Simulation summary

Within r2SCAN, a Zn atom (bonded to 5 O; 2.44 Å from the defect) at interstitial H (charge -1; as a hydroxyl; nearest metals Ga at 2.3 Å, Ga at 2.4 Å, Zn at 2.4 Å, In at 2.6 Å and Zn at 2.7 Å) in amorphous InGaZnO4 (remark: such values missed their lab check; a learned potential made the glass; it may ionize in a larger cell; metals trap two of the electrons, and in HSE06 such forms are almost never as stable as charge +1; includes a lasting rearrangement of the glass) is found to have a quadrupole coupling C_Q of ⁶⁷Zn of 21.6 MHz and a field-gradient asymmetry η of 0.19.